RPBE//r2SCAN+rVV10 predicts that the etch step (*N)2(*NH)SiF + CH3F(g) → (*N)2SiF2 + *NH(CH3) (CH3F breaking the Si-N back bond (to *NH)) on β-Si3N4(0001) with 6.0 F and 6.0 NH per nm² (1.50 nm² cell) (remark: not checked against measurements) has an adsorption energy before reaction (negative if bound) of 0.08 eV and a reaction energy (from the separated reactants to the product) of 2.95 eV.